Compound	Symmetry	System	Functional	Result
MgH6C2O6S2	#147	orbitals: C H Mg O S	r2SCAN+rVV10	monolayer CBM Mg(s) fraction 2 %; monolayer CBM O(s) fraction 1 %; relative O-p weight at the conduction band edge of the isolated layer 0.0 %; monolayer CBM S(s) fraction 1 %; relative S-p weight at the conduction band edge of the isolated layer 0.0 %
Mg(HF)2(BF4)2	#14	orbitals: B F H Mg	r2SCAN+rVV10	monolayer CBM Mg(s) fraction 32 %